Simulation summary

r²SCAN gives LuPd2Au2 (Cmmm) a bulk modulus of 145 GPa.

HSE06 with spin-orbit coupling where it matters, averaged at 300 K, over all directions gives CsInTe2 (I-4m2) (carriers: both) a direction-averaged hole mass from HSE06 of 0.95 mₑ.

r2SCAN+rVV10 gives Tl2SnSiTe4 (P2_1/c) a D_calc of 6.47 g/cm^3, a decomposition energy (negative if stable) of 17 meV per atom and a cohesive energy of 3.13 eV/atom.

r2SCAN+rVV10 predicts that TlGaAl2As4 (P-421m) has an E_f of -0.33 eV/atom.